Computed values

With PBEsol ΔSCF on r2SCAN+rVV10 geometries, we obtain for a surface Si atom (bonded to 3 Si, and to F of the adsorbate; 2.0 Å below the adsorbate-free surface's top heavy atom) beside reacted F2 (split into CH3F (with CH3 from the slab, with no bond to the surface) and F (on Si)) on Si(111), with one CH3 on each top Si atom (coverage 0.87 per nm²) (remark: other products may be lower) a Si 2p3/2 core ionization energy (relative to the vacuum level of the surface with no adsorbate, calibrated using one experimental peak) of 104.24 eV and a binding energy offset of the silicon 2p3/2 photoemission peak from the substrate's own peak of 1.03 eV.
Calculations on a surface Si atom (bonded to 4 Ni and Si, and to W of the adsorbate; level with the adsorbate-free surface's top heavy atom) beside reacted WCl5 (split into Cl4W (on Ni and Si) and Cl (on Si)) on NiSi(010) (clean surface, Pnma indexing, b = shortest axis) (coverage 0.89 × 10¹⁴ cm⁻²) with r2SCAN ΔSCF on r2SCAN+rVV10 geometries (remark: its lab check passed, but had no case like this; the thin slab distorts; the surface is metastable, as it has a lower form; other products may be lower) yield a Si 2p3/2 core-level binding energy (CLBE, Fermi-level reference, aligned to one measured peak) of 99.04 eV, a binding energy offset of the silicon 2p3/2 photoemission peak from the substrate's own peak of -0.53 eV, an initial-state contribution to the Si 2p3/2 core-level shift relative to the substrate peak of -0.52 eV and a final-state relaxation term in BE(Si 2p3/2) − BE(substrate Si 2p3/2) of -0.01 eV.
With r2SCAN ΔSCF on r2SCAN+rVV10 geometries, we obtain for a surface Si atom (bonded to 4 O, and to N of the adsorbate; 1.4 Å below the adsorbate-free surface's top heavy atom) beside intact adsorbed HNMe2 on SiO<sub>2</sub> (amorphous, 4.1 surface F per nm²) (coverage 0.69 × 10¹⁴ cm⁻²) (remark: its lab check passed, but had no case like this; one small patch, and a learned potential made the glass; the surface is metastable, as it has a lower form) a Si 2p3/2 core ionization energy (relative to the vacuum level of the surface with no adsorbate, calibrated using one experimental peak) of 109.47 eV, a binding energy offset of the silicon 2p3/2 photoemission peak from the substrate's own peak of -0.04 eV, an initial-state contribution to the Si 2p3/2 core-level shift relative to the substrate peak of 0.16 eV and a final-state relaxation term in BE(Si 2p3/2) − BE(substrate Si 2p3/2) of -0.20 eV.
With r2SCAN ΔSCF on r2SCAN+rVV10 geometries, we obtain for a surface Si atom (bonded to 3 Ge, and to B of the adsorbate; level with the adsorbate-free surface's top heavy atom) beside the adsorbed product of the step Si-H* + BCl3 → Si-BCl2* + HCl on H:Si<sub>0.5</sub>Ge<sub>0.5</sub>(100)-(2×1) with both atoms of every dimer singly H-terminated (coverage 0.82 × 10¹⁴ cm⁻²) (remark: its lab check passed, but had no case like this; one random arrangement of the alloy; the product may have lower forms) a Si 2p3/2 core ionization energy (relative to the vacuum level of the surface with no adsorbate, calibrated using one experimental peak) of 103.93 eV, a binding energy offset of the silicon 2p3/2 photoemission peak from the substrate's own peak of -0.03 eV, an initial-state contribution to the Si 2p3/2 core-level shift relative to the substrate peak of -0.16 eV and a final-state relaxation term in BE(Si 2p3/2) − BE(substrate Si 2p3/2) of 0.13 eV.
With r2SCAN ΔSCF on r2SCAN+rVV10 geometries, we obtain for a Si atom (in H2ISi; bonded to 2 H and I, and to N of the surface) of reacted SiH2I2 (split into H2ISi (on N and Si) and I (on Si)) on bare (0001) face of beta-Si<sub>3</sub>N<sub>4</sub> (coverage 0.67 × 10¹⁴ cm⁻²) (remark: its lab check passed, but had no case like this; the surface is metastable, as it has a lower form; other products may be lower) a Si 2p3/2 core ionization energy (relative to the vacuum level of the surface with no adsorbate, calibrated using one experimental peak) of 107.27 eV, a binding energy offset of the silicon 2p3/2 photoemission peak from the substrate's own peak of 0.46 eV, an initial-state contribution to the Si 2p3/2 core-level shift relative to the substrate peak of 0.48 eV and a final-state relaxation term in BE(Si 2p3/2) − BE(substrate Si 2p3/2) of -0.02 eV.
With PBEsol ΔSCF on r2SCAN+rVV10 geometries, we obtain for a Si atom (bonded to 2 N and 2 C) of intact adsorbed SiMe2(NMe2)2 on surface-fluorinated monoclinic HfO<sub>2</sub>(001) bearing 7.6 bridging fluorine atoms per square nanometer (coverage 0.95 × 10¹⁴ cm⁻²) (remark: its lab check passed, but had no case like this; one of several forms of this termination; the surface is metastable, as it has a lower form) a Si 2p3/2 core ionization energy (relative to the vacuum level of the surface with no adsorbate, calibrated using one experimental peak) of 106.60 eV.